Calculated properties

intermetallic Au₂Cu₁₃ (P-1, no. 2) / HSE12 / density of states within about 0.4 eV of the Fermi level: 0.218 states/eV per atom
strontium palladium silicide (SrPd₆Si₄) (P-6m2, no. 187), neutral oxygen interstitial defect, supercell size: 33 atoms / PBEsol / density of states within about 0.4 eV of the Fermi level: 0.368 states/eV per atom